According to r2SCAN+rVV10, a neutral V$_{Ag}$ center in Ag$_{4}$PbMg$_{13}$In$_{2}$Te$_{20}$ [P1, triclinic] (in the silver-rich limit) has a formation energy of 0.13 eV. At the r2SCAN level, a neutral V$_{Zn}$ center in LaZn$_{3}$Al$_{2}$ [Cmmm, orthorhombic] (in the zinc-rich limit) shows a formation energy of 0.35 eV. At the r2SCAN level, a neutral V$_{Zn}$ center in CaCd$_{2}$Zn$_{3}$ [Cmmm, orthorhombic] (in the zinc-rich limit) shows a formation energy of 0.58 eV. At the r2SCAN+rVV10 level, a neutral V$_{O}$ center in Li$_{2}$SiTeO$_{6}$ [R3, rhombohedral] (in the oxygen-rich limit) shows a formation energy of 2.93 eV. According to HSE06+D3, a neutral V$_{Te}$ center in YAlTe$_{3}$ [Cmc2$_{1}$, orthorhombic] (in the tellurium-rich limit) has a formation energy of 3.17 eV. At the r2SCAN+rVV10 level, a neutral Te vacancy in La3SbTe3 [P213] (Te-rich) shows a formation energy of 3.55 eV. According to r2SCAN, a neutral Zn vacancy in ZnSi7P2 [I-4m2] (Zn-rich) has a formation energy of 2.72 eV. At the r2SCAN level, a neutral V$_{N}$ center in Th$_{7}$ZrN$_{8}$H$_{8}$ [F-43m, cubic] (in the nitrogen-rich limit) shows a formation energy of 3.47 eV.